Crystal	Space group	Case	Method	Remark	Formation energy E_f [eV]
PdCaO3	P6_322	neutral vacancy on the O sublattice (V_O), 30-atom supercell, referenced to the pure elements	HSE06	doubtful: it includes the strain energy of another functional's geometry	2.1